First-principles data

## MoTaN2 (11-20) in P-3m1, 4.3 Å thick film
DFT (PBEsol) results
D(E) averaged from about 0.2 eV below to about 0.2 eV above EF: 0.702 states/eV per atom

## CdZnGeO4 in I212121
DFT (r2SCAN) results
cell parameter a: 6.927 Å
lattice constant b: 7.023 Å
c lattice constant: 7.583 Å

## PbCoO6At (11-20) in P312, 5.2 Å thick film
DFT (PBEsol) results
surface energy γ: 0.51 J m-2

## CaB2C2 in I4/mcm, (100) surface, 8.0 Å film
hybrid DFT (HSE06) results
average nearest-neighbor distance: 1.687 Å
extent of the slab's atomic coordinates along the surface normal: 6.954 Å
closest atom–atom distance: 1.409 Å

## Cs2SrSnGeSe4 in Cm
DFT (r2SCAN) results
remark: doubtful
hole effective mass (harmonic mean over directions): 0.544 m0

## TaCuRb2Se4 (010) in Fddd, 17.3 Å thick film
hybrid DFT (HSE06) results
theoretical lowest direct band-gap energy E_dir: 2.459 eV

## Ag6SnSb in P4/mmm
DFT (PBEsol) results
D(E) averaged from about 0.4 eV below to about 0.4 eV above EF: 0.281 states/eV per atom

## In3Ga3P2As4 in P1, Se substituting for As (site 3 of 4), 1 in 8
hybrid DFT (HSE06) results
theoretical widest gap in the density of states around EF: 0.548 eV
theoretical HOMO-LUMO energy gap ΔEHL: 0.000 eV

## Cd3Mg2Se2Te3 in I-4m2
DFT (PBEsol) results
elastic constant C13: 37.31 GPa
elastic constant C33: 52.47 GPa
elastic constant C44: 18.03 GPa
polycrystalline Poisson's ratio ν (Hill average): 0.360
longitudinal sound velocity vl (polycrystalline): 3.507 km/s
polycrystalline shear wave velocity: 1.642 km/s

## La3Au2Ag3 in P-62m, neutral Au-on-Ag antisite, 24-atom cell, from the pure elements
DFT (PBEsol) results
defect formation energy: -0.82 eV

## AuIrTi, thin (100)-oriented layer, thickness: approx. 13 Å, indexing: ordered cell, substitution: Pt for outermost Au
hybrid DFT (HSE06) results
theoretical Eg: 0.00 eV

## InYMg in P31m
r2SCAN-L results
D(E) averaged from about 0.4 eV below to about 0.4 eV above EF: 0.317 states/eV per atom

## rubidium carbodiimide (Rb2CN2) in C2/m, neutral Rb monovacancy (V_Rb), 35-atom supercell
hybrid DFT (HSE06) results
theoretical widest gap in the density of states around EF: 3.838 eV
theoretical HOMO-LUMO energy gap ΔEHL: 0.000 eV
net spin magnetic moment per cell: 1 Bohr magnetons
largest local spin magnetic moment μ_spin: 0.046 Bohr magnetons

## LiH3N3C3O3Cl in R3m, neutral H monovacancy (V_H), 28-atom supercell
hybrid DFT (HSE06) results
theoretical widest gap in the density of states around EF: 2.946 eV
theoretical HOMO-LUMO energy gap ΔEHL: 2.555 eV
net spin magnetic moment per cell: 1 Bohr magnetons
largest local spin magnetic moment μ_spin: 0.457 Bohr magnetons

## NbSeO5 in P1, Ta substituting for Nb (6-fold site), 1 in 4
r2SCAN+rVV10 results
energy of substitution: -0.65 eV

## C15 TiCo2 in Fd-3m, Nb substituting for Co, 1 in 16
DFT (PBEsol) results
D(E) averaged from about 0.4 eV below to about 0.4 eV above EF: 1.372 states/eV per atom

## ScSbSe2Te in Cm, freestanding sheet, 2 monolayers
rVV10 results
remark: doubtful
ionization energy: 4.23 eV

## alpha-manganese sulfide
DFT (PBEsol) results
D(E) averaged from about 0.4 eV below to about 0.4 eV above EF: 0.656 states/eV per atom
electron spin polarization in an energy window around EF: -24.39 %
VRH shear modulus G: 48.21 GPa
Young's modulus (Voigt–Reuss–Hill average): 117.7 GPa
elastic constant C11: 172.3 GPa
elastic constant C12: 19.39 GPa
measured: C11 143 GPa (NaCl structure), C12 74 GPa (NaCl structure)

## As2OS2 in P1, neutral As vacancy (site 4 of 4), 30-atom cell, from the pure elements
DFT (LDA) results
remark: doubtful: it includes the strain energy of another functional's geometry
defect formation energy: 1.47 eV

## MgZnGa4O8 in R3m, neutral Zn-on-Mg antisite, 56-atom cell, from the pure elements
hybrid DFT (HSE06) results
remark: doubtful: it includes the strain energy of another functional's geometry
defect formation energy: 2.91 eV

## Sn2Cu (111) in Fm-3m, 14.8 Å thick film
r2SCAN+SOC results
work function: 4.27 eV

## HgPb2S3 (010) in C2/m, 14.8 Å thick film
HISS+SOC results
theoretical lowest direct band-gap energy E_dir: 1.792 eV

## Mn2GeI6 in P-31m, freestanding sheet, 1 layer thick
r2SCAN+rVV10 results
remark: not the ground state
enthalpy of formation: -0.86 eV per atom

## Y2CN2O2 in P6_3/mmc, neutral C monovacancy (V_C), 42-atom supercell, elemental reference states
BLYP results
remark: doubtful: it includes the strain energy of another functional's geometry
defect formation energy: 3.03 eV